First-principles data

Within r²SCAN, hexagonal titanium(III) phosphide (TiP) (No. 194) (face: (0 0 1), rich: P) is found to have a surface energy of the most stable (001) termination in the P-rich limit of 1.36 J/m² and a work function Φ of the lowest-energy (001) surface termination at the P-rich limit of 5.72 eV.